First-principles data

[ωB97M-V//ωB97X-D3(BJ)] gas-phase dissociation B(tBu)Cl2 → BCl2 + tBu (remark: not checked against measurements): BDE(0 K) = 4.19 eV
[PBEsol ΔSCF on r2SCAN+rVV10 geometries] pristine α-Al₂O₃(0001), C atom (in C3H9OSi; bonded to 3 H and Si; one of 2 alike) of reacted SiMe3(OMe) (split into C3H9OSi (on Al and O) and CH3 (on Al)), areal coverage of 0.73 per square nanometer (remark: its lab check passed, but had no case like this; other products may be lower): C 1s core-level binding energy (CLBE, from the surface's pre-adsorption vacuum level, aligned to one measured peak) = 289.45 eV
[PBE0-D3(BJ)//ωB97X-D3(BJ)] gas-phase dissociative ionization e⁻ + SiCl2(NEt2) → SiCl(NEt2)⁺ + Cl + 2 e⁻ (remark: not checked against measurements): thermochemical reaction threshold ΔE(0 K) = 11.00 eV
[r²SCAN] Ir_i in amorphous Si₃N₄, in the 0 charge state, mean over the most stable site of each cell (remark: a learned potential made the glass; the guest binds to a flaw of the glass in some cells): Ir Bader charge = -0.43 e, total spin moment M_tot = 1 μ_B
[rev-vdW-DF2] the reaction Ta((CH3)3CN)(N(CH3)2)2(NH3)* → Ta((CH3)3CN)(N(CH3)2)(NH3)* + N(CH3)2* on N-terminated ε-TaN(10-11) (remark: this method missed its lab check; the barrier may be too low, as DFT didn't follow the whole path): intrinsic activation energy of the surface step, from the adsorbed reactant = 0.67 eV
[DD-r2SCAN] rhombohedral lanthanum aluminium oxide, H interstitial paired with a La vacancy, lowest-energy configuration for each charge state (remark: rough, as the host's stress is far from linear; not checked against measurements): lowest eigenvalue of the elastic dipole tensor in charge state -2, with the Fermi level at the VBM (positive for lattice expansion) = -5.5 eV, intermediate principal component of the defect elastic dipole in charge state -2, Fermi energy at the valence-band maximum, positive for a defect that expands the host = 2.6 eV, largest eigenvalue of the defect force-dipole tensor at charge -2, with the Fermi level at the valence band edge (positive when the defect expands the lattice) = 6.4 eV
[PBEsol ΔSCF on r2SCAN+rVV10 geometries] low-cristobalite SiO₂ (101) facet terminated by single silanols at 4.9/nm², O atom (bonded to C and Al; accepting 2 H bonds from O) of intact adsorbed AlMe2(OiPr), areal coverage of 0.61 per square nanometer (remark: not checked against measurements): shift in oxygen 1s binding energy from that of oxygen bonded to carbon and aluminum in dimethylaluminium isopropoxide vapour = 0.06 eV
[r²SCAN] monoclinic HfO2 in P21/c, Zr on Hf's site next to a vacancy of O, on the O site with 4 Hf neighbours at a mean 2.20 Å, net spin 1 μB at charge -1 and 0 μB at charge -2 (remark: the spin is unsure; one charge would lose its carrier to a band; the host also self-traps holes; such values missed their lab check): spectral width of the emission at T = 0 K (h⁺ capture, initial q = -2) = 0.43 eV
[DD-PBE0 on r2SCAN+rVV10 geometries] (Ga, W) co-doped rutile TiO₂ with 2 Ga and 1 W on Ti sites in 8 formula units, most stable arrangement identified, C2 cell fully relaxed at 0 GPa (remark: not checked against measurements): calculated band gap = 3.30 eV
[optB88-vdW//rev-vdW-DF2] *CH₃C(CH₂)NCCH₂ → *CH₃C(CH)NCCH₂ + *H on CoSi₂(111) (Si-terminated) (remark: the same calculation in rev-vdW-DF2 missed its lab check): intrinsic activation energy of the surface step, from the adsorbed reactant = 0.61 eV, transition-state level on the energy profile, with the gas-phase reactant as zero = -1.68 eV
[r²SCAN] β-Si3N4 in P63/m, P on Si's site: QTAIM charge of the P atom with the defect in the +1 charge state = 3.61 e, QTAIM charge of the P atom with the defect in the -1 charge state = 2.06 e, QTAIM charge of the P atom with the defect in the -3 charge state = 0.62 e
[r2SCAN+rVV10] a free-standing (110) film of 4 cation layers cut from rutile (P42/mnm) GeO2, 2×1 cell, with 2 H2O taken up on each face per 36 Å² cell (remark: not checked against measurements): ECoN in cation layer 1 from the surface (mean of both sides) = 6.0, ECoN in cation layer 2 from the surface (mean of both sides) = 6.0